Crystal	Space group	Method	Result	experimental value
W3O8	Cmmm	r2SCAN	calculated density 8.98 g/cm³; decomposition energy (negative if stable) 54 meV atom⁻¹; atomization energy per atom 6.47 eV/atom; density of states at the Fermi level 0.24 per eV per atom	-
Ni2LuGe2	I4/mmm	r²SCAN+rVV10	calculated density 9.54 g/cm³; decomposition energy (negative if stable) -25 meV atom⁻¹; atomization energy per atom 5.18 eV/atom; density of states at the Fermi level 0.59 per eV per atom	-
TiZr2Si2	P4/mbm	r2SCAN	calculated density 5.35 g/cm³; decomposition energy (negative if stable) 21 meV atom⁻¹; atomization energy per atom 5.98 eV/atom; density of states at the Fermi level 0.39 per eV per atom	-
V3NbO10	P-4m2	r²SCAN+rVV10	calculated density 3.76 g/cm³; decomposition energy (negative if stable) 91 meV atom⁻¹; atomization energy per atom 6.08 eV/atom	-
LuFe2Co	R-3m	r2SCAN	calculated density 9.72 g/cm³; decomposition energy (negative if stable) 36 meV atom⁻¹; atomization energy per atom 4.73 eV/atom; density of states at the Fermi level 0.41 per eV per atom	-
Zr3Sc2N4	P-3m1	r2SCAN	calculated density 5.78 g/cm³; atomization energy per atom 6.71 eV/atom; density of states at the Fermi level 0.266 per eV per atom	-
Ni24MgSr23O72	Cm	r²SCAN+U	calculated density 5.29 g/cm³; decomposition energy (negative if stable) 17 meV atom⁻¹	-
BeSr2O3	Cmce	r²SCAN+rVV10	calculated density 4.91 g/cm³; decomposition energy (negative if stable) 7 meV atom⁻¹; atomization energy per atom 5.75 eV/atom	-
m-HfO2	-	r2SCAN	calculated density 10.10 g/cm³; decomposition energy (negative if stable) -389 meV atom⁻¹; atomization energy per atom 7.82 eV/atom	density 10.108 g/cm³ (monoclinic, baddeleyite type, 298 K, X-ray density), cohesive energy 7.81 eV per atom (monoclinic, atomization enthalpy at 298 K, thermochemical cycle)
CuPt15Si8	I-4m2	r2SCAN	calculated density 14.47 g/cm³; decomposition energy (negative if stable) 13 meV atom⁻¹; atomization energy per atom 5.99 eV/atom; density of states at the Fermi level 0.24 per eV per atom	-
AlIr2Y2	Immm	PBEsol	calculated density 9.93 g/cm³; density of states at the Fermi level 0.52 per eV per atom	-
V4AlGeC2	P-6m2	r2SCAN	calculated density 5.77 g/cm³; decomposition energy (negative if stable) 4 meV atom⁻¹; atomization energy per atom 5.73 eV/atom; density of states at the Fermi level 0.42 per eV per atom	-
ZnSiAsP	Cc	r2SCAN	calculated density 4.11 g/cm³; decomposition energy (negative if stable) 4 meV atom⁻¹; atomization energy per atom 3.44 eV/atom	-
Pd4Gd3Si4	Immm	r²SCAN+rVV10	calculated density 8.51 g/cm³; decomposition energy (negative if stable) 41 meV atom⁻¹; atomization energy per atom 5.48 eV/atom; density of states at the Fermi level 0.55 per eV per atom	-
NbTi5C4	C2/m	r2SCAN	calculated density 5.13 g/cm³; decomposition energy (negative if stable) 75 meV atom⁻¹; atomization energy per atom 6.83 eV/atom; density of states at the Fermi level 0.58 per eV per atom	-
Sb2Se2S	Pnma	r²SCAN+rVV10	calculated density 5.30 g/cm³; decomposition energy (negative if stable) 0 meV atom⁻¹; atomization energy per atom 3.11 eV/atom	-